Computed values

PBEsol ΔSCF on r2SCAN+rVV10 geometries predicts that a C atom (bonded to 3 H and C; C-C 1.54 Å) of intact adsorbed Ta(NtBu)(NEt2)3 on clean α-Al$_{2}$O$_{3}$(0001) (coverage 0.73 per nm²) (remark: not checked against measurements; partly dissociated, with a bond stretched by over 18%) has a core-level C 1s binding-energy shift (relative to C bonded to 3 H and C in gaseous Ta(NtBu)(NEt2)3, 1.53 Å from its heavy neighbour) of 0.70 eV.

PBEsol ΔSCF on r2SCAN+rVV10 geometries gives a C atom (in C6H14N; bonded to H, N and 2 C; one of 2 alike) of the adsorbed product of the step SiH3(NiPr2) → SiH3* + NiPr2* on clean (100) surface of TiN (coverage 0.86 per nm²) (remark: not checked against measurements; the product may have lower forms; the hole is probably overscreened in this small cell) a core-level C 1s binding-energy shift (relative to C bonded to H, N and 2 C in gaseous SiH3(NiPr2), after adding the adsorbate-free surface's work function) of -2.23 eV.

PBEsol ΔSCF on r2SCAN+rVV10 geometries predicts that a C atom (in C9H17N2Zr; bonded to 3 H and N; C-N 1.47 Å; one of 2 alike) of the adsorbed product of the step O-H* + ZrCp(NMe2)3 → O-Zr(C5H5)(NMe2)2* + HNMe2 on monoclinic ZrO$_{2}$(001) hydroxylated to 7.5 bridged OH groups/nm² (coverage 0.93 per nm²) (remark: not checked against measurements; the product may have lower forms) has a C 1s core-level shift relative to C bonded to 3 H and N in gas-phase ZrCp(NMe2)3 of -0.46 eV.

PBEsol ΔSCF on r2SCAN+rVV10 geometries predicts that a C atom (bonded to H and 2 C) of intact adsorbed 2,2,6,6-tetramethyl-3,5-heptanedione (enol) on hydroxylated monoclinic HfO2(-111), with 2.3 terminal OH and 2.3 bridging OH per nm² (coverage 0.57 per nm²) (remark: not checked against measurements; at best metastable, as a reacted form is lower) has a core-level C 1s binding-energy shift (relative to C bonded to H and 2 C in gaseous Hthd) of 0.15 eV.

HSE06 ΔSCF on r2SCAN+rVV10 geometries predicts that a C atom (bonded to H, 2 C and Hf; one of 5 alike) of intact adsorbed HfCp(NMe2)3 on amorphous SiO$_{2}$ surface with F at an areal density of 4.1 atoms/nm² (coverage 0.69 per nm²) (remark: not checked against measurements; one small patch, and a learned potential made the glass; the surface is metastable, as it has a lower form) has a C 1s chemical shift ΔE$_{b}$ against C with H, 2 C and Hf neighbours in HfCp(NMe2)3 vapour of 0.51 eV.

PBEsol ΔSCF on r2SCAN+rVV10 geometries gives a C atom (bonded to 2 H and 2 C; C-C 1.50 to 1.52 Å) of intact adsorbed Ru(EtCp)2 on bare (0001) β-Si$_{3}$N$_{4}$ (coverage 0.67 per nm²) (remark: not checked against measurements; the surface is metastable, as it has a lower form; partly dissociated, with a bond stretched by over 18%) a core-level C 1s binding-energy shift (relative to C bonded to 2 H and 2 C in gaseous Ru(EtCp)2) of 1.06 eV.

PBEsol ΔSCF on r2SCAN+rVV10 geometries predicts that a C atom (bonded to 2 H, C and S) of intact adsorbed EtSH on chlorinated rutile TiO2(110), with 2.6 terminal Cl and 2.6 bridging Cl per nm² (coverage 0.87 per nm²) (remark: not checked against measurements) has a C 1s core-level shift vs. C bonded to 2 H, C and S in gas-phase EtSH of -0.47 eV.

RPBE ΔSCF on r2SCAN+rVV10 geometries gives a C atom (bonded to 3 H and Si; one of 3 alike) of intact adsorbed SiMe3(OMe) on bare Ru(0001) slab (coverage 0.99 per nm²) (remark: not checked against measurements; the hole is probably overscreened in this small cell; a charge-transfer final state, so the main line may lie higher) a core-level C 1s binding-energy shift (relative to C bonded to 3 H and Si in gaseous SiMe3(OMe), after adding the adsorbate-free surface's work function) of 0.18 eV.

PBEsol ΔSCF on r2SCAN+rVV10 geometries gives a C atom (in C5HF6O2; bonded to O and 2 C; one of 2 alike) of reacted hexafluoroacetylacetone (enol) (split into C5HF6O2 (on Zn) and H (on O)) on hydroxylated wurtzite ZnO(10-10), with 3.0 terminal OH, 3.0 bridging OH and 3.0 H2O per nm² (coverage 0.75 per nm²) (remark: not checked against measurements; other products may be lower; less sure, as electrons probably drifted into a level that the hole pulls down) a core-level C 1s binding-energy shift (relative to C bonded to O and 2 C in gaseous Hhfac, a mean over 2 such atoms) of -2.33 eV.

PBEsol ΔSCF on r2SCAN+rVV10 geometries predicts that a C atom (bonded to 3 H and Al) of intact adsorbed AlMe3 on AlN(0001) with 0.75 F per top-layer Al atom (coverage 1.00 per nm²) (remark: not checked against measurements; the slab has an unscreened polarization field; a bond of the surface opens) has a C 1s binding energy shift relative to C bonded to 3 H and Al in gas-phase trimethylaluminum of -0.18 eV.